Q: What does DD-PBE0 on HSE06 geometries give for Al on Hf's site next to a vacancy of O in HfO2 (Pca21) (charge 0, spin 1/2, on the O site with 4 Hf at a mean 2.18 Å, about C1 symmetry, nucleus: Al with 6 O at 1.91 to 2.12 Å, part of the defect, 3.77 Å from the atom with the most spin) (remark: the electron may be partly the host's own)?
A: The ²⁷Al nuclear quadrupole coupling constant (NQCC) is -3.48 MHz and the net spin within the atom's Voronoi cell is 0.003 electrons.

Task: estimate the HSE06 (partly with r2SCAN force constants) + T-matrix and Boltzmann transport result for Ag_In in ZnInGaO4 (indium gallium zinc oxide) (No. 160) (ordered model, q = 0, 2 unpaired e⁻, orientational average) (remark: the same calculation in r2SCAN missed its lab check; leaves out scattering by the defect's spin or reorientation; the change in the bonds probably reaches beyond the atoms calculated; the real, disordered material conducts heat much less well).
Answer: defect concentration giving Δκ_L/κ_L,0 = −10% at room temperature 2.2e+20 cm^-3

Task: estimate the rev-vdW-DF2 result for the reaction Rh(cyclo[CCHCHCHCH])* → Rh* + cyclo[CCHCHCHCH]* on Si-terminated MnP-type RhSi(011) (axes b < a < c) precovered with 15.2 Si per nm² (1.58 nm² cell) (remark: this method missed its lab check on clean surfaces' barriers; the surface itself rearranges; an adsorbed state may be short-lived; the saddle has no imaginary mode on a rigid slab).
Answer: forward barrier E_a,fwd, referenced to the adsorbed reactant 1.24 eV

Q: What does PBE0-D3(BJ)//ωB97X-D3(BJ) give for the gas-phase ligand exchange Ni(dmap)2 + AlH3 → NiH(dmap) + AlH2(dmap) (dmap: 1-dimethylamino-2-propoxide) (remark: not checked against measurements; the saddle lies below the separated products; spin-contaminated)?
A: The H(TS) − H(separated reactants) at 298 K on the singlet (S = 0) surface is -161.6 kJ mol⁻¹.

Q: What does r2SCAN+rVV10 give for a single Au adatom at a close-packed step on vicinal Ag(100) (remark: this method missed its lab check on barriers)?
A: The upper-terrace diffusion barrier (hopping) is 0.631 eV, the E_d for hopping along the lower side of the step edge is 0.375 eV, the E_a for step descent by hopping (initial state at the upper step edge) is 0.794 eV, the Ehrlich–Schwöbel barrier via hopping (saddle-point energy at the step minus that on the terrace) is 0.229 eV, the energy barrier for an adatom at the upper step edge to descend by exchange with a step-edge atom is 0.498 eV and the ES barrier for descent by exchange, E_saddle(step) − E_saddle(terrace) is -0.068 eV.

Q: What does r2SCAN+rVV10//rev-vdW-DF2 give for the reaction Al(CH3)2(Cp)* → Al(CH3)(Cp)* + CH3* on Al-terminated Ni2Al3(10-11) (remark: the same calculation in rev-vdW-DF2 missed its lab check)?
A: The E_TS relative to the gas-phase reactant is -1.42 eV.

Task: estimate the RPBE on rescaled r2SCAN geometries result for a substrate-free layer, 1.23 nm thick, parallel to the (100) plane of Ni2Si (dinickel silicide) (No. 62) (30-layer slab, Ni-terminated on both sides, outermost Ni–Ni interlayer spacing 0.63 Å before relaxation, transport along [001] at 300 K) (remark: not checked against measurements).
Answer: ballistic conductance per unit width for a Fermi level shift of -0.2 eV 5.60 G₀/nm, ballistic conductance per unit width for a Fermi level shift of -0.1 eV 5.82 G₀/nm, ballistic conductance per unit width for a Fermi level shift of +0.1 eV 4.49 G₀/nm and ballistic conductance per unit width for a Fermi level shift of +0.2 eV 5.45 G₀/nm

Task: estimate the r2SCAN with HSE06 band edges result for Sr_Al in magnesium aluminum oxide spinel (chemical potentials referenced to the elemental phases) (remark: not converged with the cell's size; not checked against measurements).
Answer: formation energy (E_F = E_g/2) 4.64 eV and lowest-formation-energy charge state at midgap -1 e

Q: What does ωB97M-V/SMD//B3LYP-D4 give for In–P bond oxidation in In(OH)2(H2O)-PH2 (InP cluster model) by aqueous Cl2 (stepwise oxidation mechanism, 3 additional explicit waters, etchant concentration 1 mol/L) (remark: this method missed its lab check; no saddle was found, so a constrained structure stands in for it; includes the metal's uptake of water; the metal may hold too few waters)?
A: The relative Gibbs free energy of TS1 vs. separated reactants (P–Cl formation with Cl–Cl cleavage, 25 °C) is -3.3 kJ mol⁻¹.

Q: What does RPBE//rev-vdW-DF2 give for the surface reaction RuCl2(CO)3_ads → RuCl(CO)3_ads + Cl_ads on Ru(0001) with 23.6 × 10¹⁴ cm⁻² of preadsorbed B (simulation cell of 1.02 nm² in the surface plane) (remark: the surface itself rearranges; the layer has a lower arrangement that the search missed; the saddle has no imaginary mode on a rigid slab; the search may have missed a lower arrangement of the layer; further bonds break past the saddle)?
A: The forward barrier E_a,fwd, referenced to the adsorbed reactant is 0.26 eV.

Task: estimate the LAK on r2SCAN geometries result for an O atom (bonded to 1 Ga and 3 Zn; 3.09 Å from the defect) at interstitial H (charge +1; as a hydroxyl; nearest metals Ga at 2.4 Å, Zn at 2.6 Å, Zn at 2.6 Å, Ga at 2.8 Å and Zn at 3.1 Å) in amorphous In-Ga-Zn oxide (In:Ga:Zn = 1:3:6) (remark: such values missed their lab check; a learned potential made the glass).
Answer: ¹⁷O QCC (C_Q) -3.21 MHz

Q: What does GGA-PBEsol give for NbN (niobium mononitride) (No. 225) (stretched along [100] with all other stress components relaxed to a constant 8 GPa hydrostatic pressure, stress and strain in excess of their hydrostatic values) (remark: not checked against measurements; in r2SCAN the structure is unstable, or nearly so, even before it's strained; earlier instabilities weren't tested)?
A: The tensile σ_ideal (first true-stress peak) is 37.7 GPa and the ε_eng at peak tensile stress is 12.5 %.

Task: estimate the PBE0-D3(BJ)//ωB97X-D3(BJ) result for the reactant complex of the gas-phase protolysis Al(CH3CH(CH3)O)(CH3)2 + CH3OH → Al(CH3O)(CH3)2 + CH3CH(CH3)OH (spin singlet) (remark: not checked against measurements).
Answer: H − H(separated reactants) at 298 K -81.2 kJ mol⁻¹

Task: estimate the r2SCAN with HSE06 band edges result for interstitial N in rhombohedral LaAlO3 (R-3c) (remark: a lower state may be missing).
Answer: zero-phonon transition energy for electron capture by the q = 0 defect 2.67 eV, reorganisation energy λ for electron capture by a centre of charge 0 1.15 eV, mean phonon energy E_ph for capture of an electron by the 0 charge state 82 meV, lower bound on the electron–phonon coupling strength (Huang–Rhys S) for electron capture at defect charge 0 14.0, classical NMP barrier (e⁻ capture, initial charge state 0) 0.50 eV and full width at half maximum of the emission band at room temperature for electron capture at charge 0 0.76 eV

Q: What does RPBE//rev-vdW-DF2 give for Al(CH3)3Cl* → Al(CH3)2Cl* + CH3* on aluminum-terminated D0₂₃-phase ZrAl3(110)?
A: The forward barrier E_a,fwd, referenced to the adsorbed reactant is 0.43 eV.

Q: What does transition-state theory on HSE06-D3(BJ)//r2SCAN+rVV10 give for the reaction Si-H* + SiH3(NMe2) → Si-SiH3* + HNMe2 (ligand exchange on a hydrogen-ended surface) on Si(100)-(2×1):H (one H per dimer atom) (periodic cell with a 1.18 nm² cross section) (remark: not checked against measurements)?
A: The common logarithm of the reaction rate in s⁻¹ per open site under 1 Torr of reactant gas at 100 °C is -6.3, the common logarithm of the reaction rate in s⁻¹ per open site under 1 Torr of reactant gas at 200 °C is -4.9, the common logarithm of the reaction rate in s⁻¹ per open site under 1 Torr of reactant gas at 300 °C is -3.9, the common logarithm of the reaction rate in s⁻¹ per open site under 1 Torr of reactant gas at 400 °C is -3.2, the lg(k/s⁻¹) for passage over the barrier from the adsorbed state at 100 °C is -0.9 and the lg(k/s⁻¹) for passage over the barrier from the adsorbed state at 200 °C is 1.8.

Task: estimate the LAK ΔSCF on r2SCAN geometries result for a Zn atom (with a share of the trapped electrons; neighbours O at 1.90, 1.96 and 2.10 Å; nearest metal In at 2.61 Å; 3.37 Å from the defect) at interstitial H (charge -1; as a hydroxyl; nearest metals Ga at 2.2 Å, Ga at 2.7 Å, Ga at 2.7 Å, Ga at 2.8 Å and In at 3.0 Å) in amorphous oxide with a metal composition of In:Ga:Zn = 1:4:1 (remark: not checked against measurements; a learned potential made the glass; metals trap two of the electrons, and in HSE06 such forms are almost never as stable as charge +1; includes a lasting rearrangement of the glass; without the cell's charged background, about 0.2 eV higher per unit of positive charge).
Answer: E_B(Zn 2p) − ⟨E_B(Zn 2p, defect-free film)⟩ -0.46 eV

Q: What does LDA on r2SCAN+rVV10 geometries give for a free-standing (10-11) La2O3 slab (hexagonal, P-3m1) comprising 6 cation layers (hkl for a 3.9 × 3.9 × 6.1 Å cell, 2×1 in-plane cell, +3 H2O per face per 55 Å²) (remark: the same calculation in r2SCAN+rVV10 missed its lab check)?
A: The surface formation energy (mean of both faces, relative to the crystal and free H2O at 0 K) is -0.46 J m⁻² and the integral adsorption energy per H2O, starting from the uncovered film (negative for exothermic uptake) is -2.023 eV.

Q: What does LAK on r2SCAN geometries give for an O atom (bonded to 1 Ga and 2 Zn at 1.83 to 2.00 Å) in non-crystalline Ga-Zn oxide of metal composition Ga:Zn = 1:5 (pristine, quenched model 4) (remark: such values missed their lab check; a learned potential made the glass)?
A: The ¹⁷O QCC (C_Q) is 3.73 MHz.

Q: What does r²SCAN give for an O atom (bonded to 1 In and 3 Zn; to 2 In and 2 Zn without the defect; 2.39 Å from the defect) at an O vacancy (charge +2; the missing O was bonded to 4 Zn; nearest metals Zn at 2.0 Å, Zn at 2.1 Å, Zn at 2.1 Å, Zn at 2.3 Å and Ga at 3.3 Å) in amorphous oxide with a metal composition of In:Ga:Zn = 5:1:6 (remark: such values missed their lab check; a learned potential made the glass)?
A: The ¹⁷O QCC (C_Q) is -1.88 MHz and the asymmetry parameter of the nuclear quadrupole interaction is 0.53.

Q: What does r2SCAN+rVV10 give for In/Cl co-substituted rutile TiO2 (1 Ti-site In and 1 O-site Cl per 16 f.u.) (minimum-energy configuration among those examined, no residual stress, sp. gr. Cm, rutile parent-cell axes (a ≤ b)) (remark: this method missed its lab check; the rutile cell can't hold a distortion that may lower it; the cell is polar, so this may be a frozen ferroelectric's response; undoped rutile TiO2 comes out much too soft)?
A: The soft TO mode frequency for E ∥ a is 101 cm⁻¹, the frequency of the b-polarised soft phonon is 101 cm⁻¹, the frequency of the c-polarised soft phonon is 47 cm⁻¹, the Δε_soft/ε_ion along a is 0.15, the soft-mode share of the b-axis lattice permittivity is 0.19 and the fractional soft-mode contribution to ε_ion along c is 0.57.

Task: estimate the rev-vdW-DF2 result for Hf(NH2)CpCl2 adsorbed on Hf/N-terminated HfN(100).
Answer: shortest Hf–N bond length between adsorbate and surface 2.28 Å, shortest bond from adsorbate Hf to surface Hf 3.08 Å, shortest C–Hf bond length between adsorbate and surface 2.82 Å, shortest Cl–Hf bond length between adsorbate and surface 2.56 Å, shortest N–Hf bond length between adsorbate and surface 2.24 Å and longest intra-adsorbate Hf-C bond length 2.55 Å

Q: What does HSE06 ΔSCF on r2SCAN geometries give for a Ga atom (neighbours O at 1.82, 1.84 and 1.86 Å; H at 1.68 Å; nearest metal Zn at 2.77 Å; 1.68 Å from the defect) at an O vacancy with one H 4.0 Å away (charge -1; as H on metal; the missing O was bonded to 1 Ga and 2 Zn; the metals nearest to the vacant site are Zn at 1.4 Å, Zn at 1.7 Å, Ga at 2.1 Å, Ga at 3.1 Å and Zn at 3.2 Å) in amorphous Ga-Zn oxide (Ga:Zn = 1:2) (remark: not checked against measurements; a learned potential made the glass; metals trap two of the electrons, and in HSE06 such forms are almost never as stable as charge +1; without the cell's charged background, about 0.2 eV higher per unit of positive charge)?
A: The E_B(Ga 2p) − ⟨E_B(Ga 2p, defect-free film)⟩ is 0.05 eV.

Task: estimate the GGA-PBEsol result for the band of the O-H stretch of OH bonded to Hf (the 3rd highest in wavenumber of 3 such; one mode per cell) at the reacting site after the step O-Hf(C5H5)(OH)2* + H2O → O-Hf(OH)3* + CpH (earlier: HfCp(NMe2)3 binds at O-H and loses NMe2 as HNMe2, then H2O replaces the grafted group's NMe2 with OH, releasing HNMe2 (twice)) on (101)-oriented alpha-cristobalite SiO2 with 4.9 Q3 Si-OH surface sites per nm² (lateral cell size 1.6 nm²) (remark: the product may have lower forms).
Answer: average interatomic distance in the bonds that stretch 0.972 Å

Task: estimate the r2SCAN+rVV10//rev-vdW-DF2 result for the reaction CH3N(CH3)CHCH2* → N(CH3)2* + CH2CH* on Ni/Si-terminated NiSi(010) (axes b < a < c) (remark: the same calculation in rev-vdW-DF2 missed its lab check).
Answer: forward barrier E_a,fwd, referenced to the adsorbed reactant 0.91 eV and E_TS relative to the gas-phase reactant -1.56 eV

Task: estimate the r²SCAN result for a Zn atom (bonded to 4 O; 3.40 Å from the defect) at an O vacancy (charge +2; the missing O was bonded to 1 In and 2 Zn; nearest metals Zn at 1.9 Å, Zn at 2.2 Å, Zn at 2.6 Å, In at 3.0 Å and In at 3.4 Å) in amorphous In-Ga-Zn oxide (In:Ga:Zn = 1:1:4) (remark: not checked against measurements; a learned potential made the glass; without the cell's charged background, about 0.2 eV higher per unit of positive charge; with the core hole its sign may differ).
Answer: initial-state Zn 1s binding energy relative to the average for zinc in the defect-free film -0.23 eV and initial-state Zn 1s core-level binding energy shift relative to the same atom in the defect-free structure 0.25 eV

Task: estimate the binary-encounter-Bethe (BEB) theory on Hartree-Fock orbitals with an ωB97M-V threshold result for gaseous SnMe(OMe)2 (name: dimethoxo(methyl)tin) (remark: this method missed its lab check).
Answer: maximum total electron-impact ionization cross section 15.1 Å²

Task: estimate the r2SCAN with HSE06 band edges result for interstitial Pt in cubic BAs (F-43m) (remark: a lower state may be missing; spin-orbit coupling matters here, and is left out; less sure for a partly filled d or f shell).
Answer: E(0/+) - E_VBM 0.35 eV and E_CBM - E(0/+) 1.48 eV

Q: What does HSE give for W on Hf's site near the interface of monoclinic HfO2(001) on amorphous SiO2 (distance from interface 2 into m-HfO2: 1.1 Å, site bonded to 7 oxygen atoms) (remark: one site in one model)?
A: The net spin magnetic moment in charge state +2 is 0.00 Bohr magnetons, the d_min of the W atom (bond to O, q = +2) is 1.754 Å and the net atomic charge on the W atom from IAO population analysis, charge state +2 is 2.08 e.

Q: What does HSE give for Cu on Bi's site in BiSbTe3 (P2/m) (an ordered alloy) (remark: a further charge may be stable; this method missed its lab check)?
A: The most positive stable charge state is 0.00 e and the lowest stable net charge is -2 e.

Q: What does PBEsol on r2SCAN+rVV10 geometries give for (Ta, Li) co-doped anatase TiO2 (3 Ta_Ti + 1 Li_Ti in 16 f.u.) (most stable configuration found, fully relaxed cell, orthorhombic Pmm2, parent anatase axes with a ≤ b) (remark: this method missed its lab check)?
A: The ε_∞,aa is 6.35, the clamped-ion permittivity along the b axis is 6.28 and the ε_∞ along c is 5.75.

Q: What does rev-vdW-DF2 give for AlCl3 on Al-terminated γ-TiAl(110) with 17.5 F nm⁻² preadsorbed (simulation cell of 1.37 nm² in the surface plane) (remark: the surface itself rearranges; an adsorbed state may be short-lived; the layer has a lower arrangement that the search missed; the search may have missed a lower arrangement of the layer; may include a further rebuilding of the surface)?
A: The shortest bond from adsorbate Al to surface Al is 3.00 Å, the shortest Cl–Al bond length between adsorbate and surface is 2.37 Å and the longest intra-adsorbate Al-Cl bond length is 2.26 Å.